DFT results

## Co1 Na5 O4 (space group C2)
r2SCAN results
site magnetic moment (max.): 2.68 μ_B
saturation magnetization: 0.00 T
FM stabilisation energy against the most favourable competing order: -1 meV per magnetic atom

## Hf1 O5 Y2 (space group Cmcm)
HSE06 results
calculated E_g: 5.8 eV